Simulation summary

r2SCAN meta-GGA gives SrAuCuGe$_2$ (100) (space group I$\bar{4}$m2) (slab thickness = 8.7 Å) a mean distance to the nearest neighbour of 2.648 Å, a distance between the film's outermost nuclei of 7.306 Å and a shortest distance between two atoms of 2.479 Å. DFT (PBEsol) predicts that a (100) film of MgSnP (about 9 Å thick (on the ordered crystal's own axes), with Cd for the outermost Mg) has a mean distance to the nearest neighbour of 2.500 Å, a height between the outermost atoms of 7.080 Å and a distance from a replaced site to the nearest atom of the rest of the film of 2.453 Å.